Calculated properties

Crystal & Method & C-H distance in the transition state (breaking bond) [Å] & Magnitude of the transition state's imaginary frequency (rigid slab) [cm-1] & Net Bader charge on the adsorbate in the transition state [e] & Zero-point correction to the forward barrier [eV] \\
\hline
decomposition of surface-bound CH$_{3}$CH to surface-bound CH$_{2}$CH and hydrogen adatom on Mo(111) & rev-vdW-DF2 & 1.53 & 876 & -0.91 & -0.11 \\